At the r2SCAN+rVV10//rev-vdW-DF2 level, the dissociation step cyclo[CH2CHCHCHCHCH]_ads → C6H6_ads + H_ads on the Ru(10-15) slab (remark: not checked against measurements) shows a reaction energy with each species adsorbed separately of -0.59 eV.
According to r2SCAN+rVV10//rev-vdW-DF2, the reaction N(CH3)2* + NH3* → HN(CH3)2* + NH2* on Mo(110) (remark: not checked against measurements) has a reaction energy with each species adsorbed separately of -0.08 eV.